First-principles data

r²SCAN+rVV10 gives rock-salt HgTe(210) surface (HgTe termination above HgTe) a work function of 4.88 eV. In experiments on HgTe (F-43m), the work function is 5.9 eV.

r²SCAN with HSE06 band edges predicts that the point defect Li_{Zn} in Cd4S5Zn (space group #160) (at the defect's most favorable μ limit) has a formation energy with Fermi level at valence band top (charge +1) of 0.60 eV, a formation energy with Fermi level at valence band top (charge 0) of 0.76 eV and a formation energy with Fermi level at valence band top (charge -1) of 1.12 eV.

r²SCAN+rVV10 gives BaNiO3-type BaSe3Ti(11-20) surface (half a plane of Se termination above BaTiSe) a work function of 4.92 eV.

HSE gives As on Ge's site in cristobalite-like GeSe2 (space group I-42d) a transition level above valence band (+1/0) of 1.23 eV, a transition level below conduction band (+1/0) of 1.23 eV, a transition level above valence band (0/-1) of 1.28 eV and a transition level below conduction band (0/-1) of 1.18 eV.

r²SCAN+U predicts that Co3(BO3)2 (space group Pnnm) has an energy above hull of 8 meV/atom and a density of 4.66 g/cm³.

r²SCAN+rVV10 predicts that PuOCl2 (space group Immm) has a layer electron affinity of 5.89 eV, a layer net moment of 4 μB per formula unit, a layer thickness between outermost nuclei of 3.51 Å, a layer spacing in the crystal of 5.38 Å and a shortest contact between layers of 3.56 Å.

r²SCAN gives the Al_{Si}–F_{O} complex in hafnon (HfO4Si) a lowest energy found relative to the nearest pair (charge 0, 3.3 Å apart) of 0.80 eV, a lowest energy found relative to the nearest pair (charge 0, 3.53 Å apart) of 0.81 eV, a lowest energy found relative to the nearest pair (charge 0, 3.99 Å apart) of 0.64 eV and a lowest energy found relative to the nearest pair (charge 0, 4.34 Å apart) of 0.84 eV.

r²SCAN with HSE06 band edges gives N vacancy in Li6NBr3 (space group Ibca) (site 8b at 0.25 0.25 0.25) (remark: further charges may be stable) a zero phonon line (electron capture at charge +3) of 2.42 eV, a relaxation energy (electron capture at charge +3) of 1.57 eV, an emission peak if radiative (electron capture at charge +3) of 0.85 eV and an emission width at 300 K (electron capture at charge +3) of 0.68 eV.

HSE predicts that As4GeSnZn2(001) surface (space group #82) (half a plane of As termination above ZnGe, from the bulk band edges) has an ionization energy of 5.36 eV.

r²SCAN with HSE06 band edges predicts that the point defect P_{Si} in O6Si2Zr (space group #15) (remark: further charges may be stable) has a zero phonon line (hole capture at charge 0) of 5.03 eV, a relaxation energy (hole capture at charge 0) of 1.11 eV, a mean phonon energy (hole capture at charge 0) of 84 meV, a lower bound on the Huang Rhys factor (hole capture at charge 0) of 13.2, a classical barrier to nonradiative capture (hole capture at charge 0) of 3.49 eV and an emission peak if radiative (hole capture at charge 0) of 3.93 eV.

r²SCAN gives LaZn5(10-11) surface (space group #191) (Zn termination above Zn and Zn) a work function of 4.19 eV.

r²SCAN predicts that the (100) surface of Sr2CaMoO6 (space group Pmmn) (ending in 2 O over Sr2CaMoO2, from the bulk band edges) has an ionization energy of 6.11 eV.

r²SCAN gives Pt2Mo-type MoNi2(110) surface (space group #71) (MoNi2 termination above MoNi2) a surface energy of 2.47 J/m2.

r²SCAN predicts that a randomly mixed alloy of Zn0.625Cu0.375O (space group #186) has a mixing energy of 34.5 meV/atom, an interaction parameter of 0.294 eV per shared site, a net spin moment of 0.19 μB/atom, a density of 5.79 g/cm³ and a volume above Vegard's law of 0.0 %.

DD-RSH-CAM gives the point defect N_{Ga} in CuAu-ordered AlGaN2 a transition level above valence band (+2/+1) of 1.54 eV, a transition level below conduction band (+2/+1) of 3.26 eV, a transition level above valence band (+1/0) of 2.64 eV, a transition level below conduction band (+1/0) of 2.16 eV, a transition level above valence band (0/-1) of 2.84 eV and a transition level below conduction band (0/-1) of 1.95 eV.

HSE gives the (110) surface of BaAl4S7 (space group Pmn21) (ending in S over Ba, from the bulk band edges) an ionization energy of 6.74 eV.

r²SCAN predicts that the point defect V_{Al}^0 in AlGa7O12 (space group #2) (aluminum chemical potential at its upper limit) has a formation energy of 13.39 eV.

r²SCAN with HSE06 band edges gives the point defect V_{Lu} in monoclinic fergusonite LuNbO4 (remark: further charges may be stable) a zero phonon line (electron capture at charge 0) of 3.93 eV, a relaxation energy (electron capture at charge 0) of 1.52 eV, a mean phonon energy (electron capture at charge 0) of 69 meV, a lower bound on the Huang Rhys factor (electron capture at charge 0) of 22.0, a classical barrier to nonradiative capture (electron capture at charge 0) of 0.96 eV and an emission peak if radiative (electron capture at charge 0) of 2.41 eV.

r²SCAN with HSE06 band edges predicts that Pr on La's site in La2Cu2O2TeS (space group P4mm) (site 1b at 0.5 0.5 0.27, in the growth that favours it most) has a formation energy with Fermi level in mid gap of 0.07 eV.

r²SCAN with HSE06 band edges predicts that Ga on Se's site in chalcopyrite AgGaSe2 (space group I-42d) (remark: further charges may be stable) has a unpaired electrons (charge +3) of 0.00, a unpaired electrons (charge +1) of 0.00, a unpaired electrons (charge 0) of 1 and a unpaired electrons (charge -1) of 0.00.

r²SCAN+rVV10 with HSE06 band edges gives the point defect O_{Cl} in Cl6Cs2Ge (space group #225) an emission width at 300 K (hole capture at charge -1) of 0.57 eV.

r²SCAN+rVV10 with HSE06 band edges gives the point defect F_{S} in MoS4W (space group #38) (Wyckoff position 4d (0, 0.12, 0.33), growth conditions most favorable for the defect) a formation energy with Fermi level at valence band top (charge +1) of 0.75 eV, a formation energy with Fermi level at valence band top (charge 0) of 1.49 eV, a formation energy with Fermi level at valence band top (charge -1) of 2.90 eV, a formation energy with Fermi level at valence band top (charge -2) of 4.71 eV and a formation energy with Fermi level at valence band top (charge -3) of 6.82 eV.

r²SCAN+rVV10 predicts that C8H12Cu2O8P2(001) surface (space group #14) (H (out of H2P) termination above H (out of HO), HO, half a plane of C, O (out of HO), HP (out of H2P) and CH) has a surface energy of 0.50 J/m2.

r²SCAN+rVV10 with HSE06 band edges gives the point defect Li_{Mg} in InLiMg2Se4 (space group #31) (at the defect's most favorable μ limit) a formation energy with Fermi level at valence band top (charge +1) of 0.99 eV, a formation energy with Fermi level at valence band top (charge 0) of 1.02 eV and a formation energy with Fermi level at valence band top (charge -1) of 1.85 eV.

r²SCAN+rVV10 predicts that CrCuP2S6 (space group #14) has a theoretical least direct gap of 1.49 eV.

PBE0 gives the As_{Si}–C_{Si} complex in alpha-quartz O2Si (space group #154) (remark: the host may rearrange around As_Si–C_Si(-1)) a transition level above valence band (+1/-1) of 4.25 eV.

r²SCAN with HSE06 band edges predicts that the point defect N_{O} in CaGeO3 (space group #2) (lattice site 2i, frac. coords [0.2, 0.98, 0.38]) (remark: further charges may be stable) has a transition level above valence band (0/-1) of 2.35 eV and a transition level below conduction band (0/-1) of 2.87 eV.

HSE gives the point defect Ge_{i} in olivine-type GeMg2Se4 (remark: further charges may be stable) a transition level above valence band (+4/+2) of 0.21 eV, a transition level below conduction band (+4/+2) of 2.21 eV, a transition level above valence band (+2/0) of 1.56 eV, a transition level below conduction band (+2/0) of 0.86 eV, a transition level above valence band (0/-1) of 1.99 eV and a transition level below conduction band (0/-1) of 0.44 eV.

r²SCAN gives CoHfSi(101) surface (space group #62) (Hf2Si termination above Co) an outer atoms move out from slab middle (Hf) of -0.12 Å and an outer atoms move out from slab middle (Si) of -0.07 Å.

r²SCAN predicts that Al2C3Cr5(0001) surface (space group #166) (Cr termination above C and Cr) has a work function of 4.91 eV.

r²SCAN+rVV10 predicts that wurtzite CdSe(21-30) surface (space group #186) (CdSe termination above CdSe) has an outer atoms move out from slab middle (Cd) of -0.62 Å and an outer atoms move out from slab middle (Se) of 0.16 Å.

r²SCAN with HSE06 band edges gives the point defect F_{O} in O4SrTe (space group #60) (on the 8d position, fractional coordinates 0.21, 0.33, 0.13) an emission width at 300 K (hole capture at charge -1) of 0.68 eV.